With PBE0-D3(BJ)//ωB97X-D3(BJ), we obtain for the gas-phase dissociative ionization e⁻ + ScCl2(NEt2) → ScCl(NEt2)⁺ + Cl + 2 e⁻ (remark: not checked against measurements) a thermochemical threshold energy at 0 K of 10.96 eV.
Calculations on interstitial H in amorphous In-Sn-Zn-O with an In:Sn:Zn atomic ratio of 1:1:1 (OH species in charge state +1, O–Sn bond length 2.02 Å, O–In bond length 2.35 Å, nonbonded H···O 1.61 Å to the next O) with r²SCAN (remark: a learned potential made the glass; this method's wavenumbers just missed their lab check) yield a harmonic O-H stretch wavenumber of 2920 cm-1, a O-H bond length of 1.005 Å and a Bader charge of H of 0.63 e.
Calculations on an O atom (bonded to 2 Ga and 1 Zn; 2.40 Å from the defect) at an O vacancy holding one H (charge +1; as H on metal; the missing O was bonded to 1 Ga and 3 Zn; nearest metals Ga at 1.7 Å, Zn at 2.0 Å, Zn at 2.1 Å, Zn at 2.6 Å and Zn at 3.4 Å) in amorphous phase of In-Ga-Zn-O with 1:3:6 cation stoichiometry with HSE06 on r²SCAN geometries (remark: such values missed their lab check; a learned potential made the glass) yield a quadrupole coupling C_Q of ¹⁷O of 4.74 MHz.
Calculations on subsurface interstitial N under the Sc-terminated ScSi(010) surface (axes c < a < b, the most weakly bound atom of an adsorbed layer of 10.3 N atoms/nm² (6 per cell), with the others left on the surface, most stable site up to 2.15 Å deep) with r²SCAN+rVV10 on rescaled rev-vdW-DF2 geometries (remark: the same calculation in rev-vdW-DF2 missed its lab check on pure metals) yield an energy relative to N on the surface of 0.23 eV.
With r²SCAN+rVV10, we obtain for a Ti atom (in Cl3Ti; bonded to 3 Cl, and to 3 O of the surface) of reacted TiCl4 (split into Cl3Ti (on In and O) and Cl (on In)) on C-type (bixbyite) In₂O₃(111) without adsorbates (surface concentration Γ = 0.56 nm⁻²) (remark: other products may be lower) a shortest bond length Ti-Cl of 2.20 Å, a longest bond length Ti-Cl of 2.52 Å, a shortest bond length Ti-O (to the surface) of 1.82 Å, a longest bond length Ti-O (to the surface) of 2.46 Å and a height above the adsorbate-free surface's top heavy atom of 1.0 Å.
With r²SCAN on HSE06 geometries, we obtain for Mg on Al's site next to interstitial H in wurtzite AlN (P63mc) (charge -1, spin 1/2, about Cs symmetry, nucleus: N with 4 Al at 1.89 to 1.92 Å, 2.32 Å from the atom with the most spin) (remark: this charge is never the stable one) a quadrupole coupling eQVzz/h of ¹⁴N of 0.05 MHz and a net spin on the atom (in its Voronoi cell) of 0.054 electrons.
With r²SCAN+rVV10 on rescaled r²SCAN geometries, we obtain for Br trapped at a vacancy of Au in AuAl2 (Fm-3m) (Br next to 8 Al) (remark: not checked against measurements; the lowest interstitial has a host atom off its site, which may take a high barrier to reach; in the undisturbed crystal it would dissolve less, bind to vacancies much more strongly and perhaps move faster) a binding energy of interstitial Br to the vacancy (positive if they attract, without zero-point energy) of 3.24 eV and a binding energy of interstitial Br to the vacancy (positive if they attract, with zero-point energy from r2SCAN) of 3.25 eV.
Calculations on the surface reaction H₂O* → OH* + H* over Ru(101̄5) at a chd coverage of 1.2 per nm² (1.69 nm² cell, chd: 1,3-cyclohexadiene) with r²SCAN+rVV10//rev-vdW-DF2 (remark: not checked against measurements) yield a reaction energy (each species adsorbed separately) of -0.94 eV.
With binary-encounter-Bethe (BEB) theory on G0W0 levels//ωB97X-D3(BJ), we obtain for gaseous Mo(CO)5(SMe2) (name: pentacarbonyl(dimethyl sulfide)molybdenum) (remark: not checked against measurements) an electron-impact ionization rate coefficient (Maxwellian electrons, kT = 2 eV) of 1.6e-15 m³/s, an electron-impact ionization rate coefficient (Maxwellian electrons, kT = 3 eV) of 8.8e-15 m³/s, an electron-impact ionization rate coefficient (Maxwellian electrons, kT = 5 eV) of 4.6e-14 m³/s and an electron-impact ionization rate coefficient (Maxwellian electrons, kT = 10 eV) of 2.2e-13 m³/s.
With DD-PBE0 on HSE06 geometries, we obtain for a silicon atom occupying a lanthanum lattice site next to a strontium atom occupying a lanthanum lattice site in hexagonal La₂O₃ (charge +1, spin 1/2, about C1 symmetry, nucleus: La with 7 O at 2.35 to 2.70 Å, 2.7 Å from the atom with the most spin) (remark: a lower, rearranged state exists; the isotropic part lacks core polarization) an isotropic ¹³⁹La hyperfine coupling a of -13.2 MHz and an axial ¹³⁹La hyperfine coupling b (A∥ = a + 2b) of -1.67 MHz.
With rev-vdW-DF2, we obtain for an ordered monolayer of the phosphonic acid C6H7O3P (R-PO(OH)2 → RPO3* + H2, R = phenyl) on clean Rh(111) single-crystal surface (remark: this kind of calculation missed its lab check) a packing density with the lowest energy per molecule (out of 3.22, 4.02 and 4.6) of 4.02 molecules/nm².
Calculations on a Si dangling bond backed by C_2O in the interface region of SiO₂ on the 3C-SiC(001) substrate (0.8 Å into the 3C-SiC from interface 2) with TASK (remark: one site in one model; shallow levels aren't counted) yield a stable charge with the Fermi level at the VBM of 3C-SiC of 1 e and a stable charge with the Fermi level at the CBM of 3C-SiC of 0.00 e.